Simulation summary

When a sheet of WMoO6 in Pm (1 layer) is calculated with PBEsol (remark: doubtful), the ionization potential (IP) is 8.65 eV. When a (001) film of NaSbS2 (about 11 Å thick, with Li for the outermost Na) is calculated with optB88-vdW, the ionization potential (IP) is 5.11 eV.